Task: estimate the WC result for tetragonal Y₆Ru₄AgAu (I4/mmm, #139).
Answer: formation energy -0.46 eV/atom

Task: estimate the rev-vdW-DF2 result for WTa2Pt (P4/mmm).
Answer: formation energy -0.30 eV/atom

Task: estimate the r²SCAN result for monoclinic In₂GaAlSb₄ (Cm, #8).
Answer: formation energy -0.22 eV/atom

Q: What does PBEsol give for triclinic CaAg₂SiSe₃S (P1, #1) (remark: doubtful: it relaxed to a cell whose proportions differ from the given one's by over 8%)?
A: The formation energy is -0.71 eV/atom.

Task: estimate the PBEsol result for rhombohedral LaAuNiZn (R3m, #160).
Answer: formation energy -0.46 eV/atom

Q: What does vdW-DF2 give for orthorhombic Zr₆Cr₃IrPt₂ (Cmmm, #65) (remark: doubtful: it includes the strain energy of another functional's geometry)?
A: The formation energy is -0.45 eV/atom.

Task: estimate the HSE06 result for tetragonal CuIn₃P₂Se₂ (P-4m2, #115) (remark: doubtful: it includes the strain energy of another functional's geometry).
Answer: formation energy -0.46 eV/atom

Task: estimate the PBEsol result for rhombohedral Pt₃Sn₂Pb (R32, #155).
Answer: formation energy -0.47 eV/atom

Task: estimate the OFR2 result for hexagonal ordered Cd₀.₅Zn₀.₅Se (P6₃mc, #186) (remark: doubtful: it includes the strain energy of another functional's geometry).
Answer: formation energy -0.68 eV/atom

Task: estimate the WC result for TiAgInSn (Pmmm) (remark: doubtful: it includes the strain energy of another functional's geometry).
Answer: formation energy -0.14 eV/atom

Q: What does vdW-DF-cx give for monoclinic ScInY₂N₄ (C2/m, #12) (remark: doubtful: it includes the strain energy of another functional's geometry)?
A: The formation energy is -1.65 eV/atom.

Task: estimate the HSE06 result for monoclinic In₂AlP₃ (Cm, #8) (remark: doubtful: it includes the strain energy of another functional's geometry).
Answer: formation energy -0.05 eV/atom